Computed values

- titanium trialuminide (Al3Ti) (I4/mmm, no. 139), freestanding (112) thin film (t = 1.37 nm), D022 structure, 6 atomic layers, 300 K, current along [11-1]: DFT (r2SCAN) (remark: not checked against measurements; magnetic here, unlike the bulk, perhaps spuriously; functionals differ widely on its moments) Sharvin conductance per width G_Sh/W at a Fermi-level offset of -0.2 eV 7.19 G₀/nm, Sharvin conductance per width G_Sh/W at a Fermi-level offset of -0.1 eV 6.60 G₀/nm, Sharvin conductance per width G_Sh/W at a Fermi-level offset of +0.1 eV 5.21 G₀/nm, Sharvin conductance per width G_Sh/W at a Fermi-level offset of +0.2 eV 5.52 G₀/nm
- hydroxylated m-ZrO2(-111) at a bridging OH coverage of 4.5 nm⁻², O atom (bonded to C, and to Zr of the surface; accepting an H bond from O) of intact adsorbed CF3COOH, coverage 0.75 per nm²: r²SCAN ΔSCF on r²SCAN+rVV10 geometries (remark: its lab check passed, but had no case like this; at best metastable, as a reacted form is lower; a bond of the surface opens) BE(O 1s) relative to E_vac of the surface prior to adsorption (single-line experimental calibration) 536.06 eV, O 1s chemical shift referenced to the substrate's own O 1s line 1.40 eV, ΔBE_initial(O 1s) vs. substrate peak 0.40 eV, O 1s final-state shift vs. the substrate line 1.00 eV
- wurtzite gallium mononitride, H–Al defect pair (H_i–Al_Ga), net spin 1 μB at charge 0 and 0 μB at charge -1: DD-r²SCAN (remark: one charge is never the lowest (negative U); the pair isn't bound at some charges; such values missed their lab check) vertical PL energy, conduction band electron captured by the defect at q = 0 0.37 eV, vertical defect-to-conduction-band transition energy, initial charge -1 2.54 eV, E_em for hole capture at q = -1 (vertical, if radiative) 1.15 eV, E_opt (vertical), hole photoionization to the valence band from charge 0 3.32 eV
- gas-phase dissociative ionization e⁻ + MnCp(CO)(PF3) → MnCp(CO)⁺ + PF3 + 2 e⁻: ωB97M-V//ωB97X-D3(BJ) (remark: not checked against measurements; a ground state's spin is unsure) reaction threshold energy from thermochemistry at 0 K 6.95 eV
- missing C atom near the SiO2/4H-SiC(11-20) interface, 0.7 Å into the 4H-SiC from interface 1, at a site bonded to 4 Si: hybrid DFT (HSE06) (remark: one site in one model; the defect moves or rebonds away from this site; includes a wider rearrangement of the stack; this method missed its lab check) Fermi level above the 4H-SiC VBM at which charge states +1 and 0 have equal formation energy 1.40 eV, +1/0 charge-transition level with respect to the 4H-SiC CBM, positive below it 1.74 eV, E(+1/0) − E_V, with E_V of amorphous SiO2 3.80 eV, trap depth below the conduction band of amorphous SiO2, +1/0 transition 3.67 eV, Fermi level above the 4H-SiC VBM at which charge states 0 and -1 have equal formation energy 2.88 eV, 0/-1 charge-transition level with respect to the 4H-SiC CBM, positive below it 0.26 eV
- non-crystalline In–Ga–Zn oxide with [In]:[Ga]:[Zn] = 2:1:1, O atom (bonded to 4 In; to 3 In without the defect; 2.67 Å from the defect) at interstitial H (charge -1; as H on metal; nearest metals In at 1.8 Å, In at 2.1 Å, In at 2.8 Å, Ga at 3.1 Å and In at 3.2 Å): HSE06 on r²SCAN geometries (remark: such values missed their lab check; a learned potential made the glass; usually not the lowest form at this charge) ¹⁷O C_Q 1.27 MHz
- amorphous In-Ga oxide (In:Ga = 1:5), O atom (bonded to 2 In and 1 Ga; to 1 In and 2 Ga without the defect; 2.41 Å from the defect) at an O vacancy (charge +2; the missing O was bonded to 1 In and 2 Ga; nearest metals Ga at 2.4 Å, Ga at 2.6 Å, In at 2.6 Å, In at 3.0 Å and Ga at 3.1 Å): LAK on r²SCAN geometries (remark: such values missed their lab check; a learned potential made the glass; includes a lasting rearrangement of the glass) ¹⁷O C_Q 4.60 MHz
- OH-terminated amorphous SiO2 (4.1 OH nm⁻²), band of the O-H stretch of weakly hydrogen-bonded OH bonded to Si (one mode per cell) at the reacting site after the step O-H* + O-Si(nPr)Cl2* → (O)2Si(nPr)Cl* + HCl (earlier: Si(nPr)Cl3 binds at O-H and loses Cl as HCl), 1.5 nm² cell: rev-vdW-DF2 (remark: one small patch, and a learned potential made the glass; the product may have lower forms) d_avg of the bonds involved in the stretching mode 0.974 Å
- O3 on fluorinated bixbyite In2O3(111) (10.1 F/nm²), coverage 0.56 per nm², intact: rev-vdW-DF2//r²SCAN+rVV10 (remark: not checked against measurements; one of several forms of this termination) adsorption energy, negative when adsorption is favourable -0.53 eV
- amorphous indium-zinc oxide (2:1 In:Zn), O atom (neighbours Zn at 2.13 Å (which has 4 O), In at 2.16 Å (6 O), In at 2.16 Å (5 O), In at 2.24 Å (6 O); 1.73 Å from the defect) at an O vacancy (charge +2; the missing O was bonded to 3 In and 1 Zn; nearest metals Zn at 2.0 Å, In at 2.4 Å, In at 2.5 Å, In at 2.6 Å and In at 3.3 Å), 1 eV broadening, energy scale calibrated to ZnO's measured peak: r²SCAN with half a core hole (remark: such values missed their lab check; a learned potential made the glass) oxygen K-edge XAS onset (0.25 Mb cross-section threshold) 531.21 eV, center of mass of the O K-edge XAS spectrum between 528 and 548 eV 538.27 eV, X-ray absorption peak energy E_p (O K edge, 1st of 2 peaks) 533.9 eV, O K-edge NEXAFS peak energy (2nd peak out of 2) 539.3 eV
- interstitial Ti in amorphous SiO2, charge +3, mean over cells' lowest sites: DFT (r2SCAN) (remark: a learned potential made the glass) atoms-in-molecules (AIM) charge on Ti 2.03 e, total magnetic moment 1 Bohr magnetons
- hydrogenated amorphous silicon carbonitride (SiCN:H) with 21% H (modelled as Si46N32C26H28), reaction Si-H + HCl → Si-Cl + H2 of one molecule with one Si-H bond, at one 1.49 Å bond picked for a low transition state, with the attacked Si bonded to 1 H and 3 C, and the leaving H to 1 Si, with the molecule beside it, before it reacts: r²SCAN+rVV10 (remark: the glass is a bond-switching model) leaving-group distance d(Si–H_lg) at the attacked Si 1.49 Å, Si–Cl distance (attacked atom to the molecule's Cl) 3.90 Å, r(Cl_mol···H_transferred) 1.33 Å, H–H distance between the leaving and transferred atoms 1.24 Å
- amorphous In-Ga-Zn oxide (In:Ga:Zn = 2:1:2), O atom (bonded to 3 In; 3.00 Å from the defect) at an O vacancy holding one H (charge +1; as H on metal; the missing O was bonded to 2 In and 1 Ga; nearest metals In at 2.0 Å, Ga at 2.0 Å, In at 2.1 Å, Ga at 3.2 Å and Zn at 3.6 Å): DFT (r2SCAN) (remark: not checked against measurements; a learned potential made the glass; includes a lasting rearrangement of the glass; without the cell's charged background, about 0.2 eV higher per unit of positive charge; with the core hole its sign may differ) O 1s XPS binding energy shift (initial-state approximation) referenced to the mean of all O sites in the defect-free film -0.31 eV, O 1s binding energy shift without final-state effects, relative to the same atom in the absence of the defect 0.02 eV
- HI on Ni/Si-terminated NiSi(111) with 6.0 preadsorbed I atoms/nm², 1.16 nm² cell: optB88-vdW//rev-vdW-DF2 (remark: the same calculation in rev-vdW-DF2 missed its lab check on clean surfaces; an adsorbed state may be short-lived) surface binding energy of the adsorbate, E_b (negative if bound) -0.34 eV, shift in adsorption energy vs. the clean surface (positive if weaker) 0.08 eV
- diffusion of tantalum atoms through the body-centred cubic molybdenum lattice: RPBE (remark: the same calculation in r2SCAN missed its lab check) ΔE_sub of Ta relative to the most stable Ta state there 0.00 eV, energy of the Ta–vacancy complex on Mo sites above the most stable Ta configuration there 2.76 eV
- Si3N4 on polar Al0.25Ga0.75N surfaces, Ga atom (bonded to 3 N at 1.96 to 1.98 Å; 1.9 Å from the defect's centre; 5.8 Å into the Al0.25Ga0.75N from the interface at the metal face (0001) of Al0.25Ga0.75N) at an N vacancy (charge +1; 5.8 Å into the Al0.25Ga0.75N from the interface at the N face (000-1) of Al0.25Ga0.75N) in a stack: PBEsol ΔSCF on HSE06 geometries (remark: atoms' shifts narrowly missed their lab check; one small model of the interface) Ga 2p BE shift vs. the same atom without the defect 0.22 eV, initial-state component of the Ga 2p CLS vs. the same atom in the defect-free cell 0.62 eV, Ga 2p chemical shift due to final-state effects, relative to the same atom in the defect-free system -0.40 eV